Simulation summary

r2SCAN+rVV10 run on scandium(III) sulfide (Sc2S3) (Fddd), (010) slab, 10.3 Å thin film finished: surface energy = 0.69 J/m2